{"formula": "Cu3Se4", "sg": "Amm2", "xc": "r2SCAN+rVV10", "mass per unit volume [g/cm^3]": 5.94, "formation energy ΔEcp relative to the most competing phases [meV per atom]": 84, "atomisation energy per atom [eV atom⁻¹]": 3.40, "DOS(EF) [per eV per atom]": 0.27}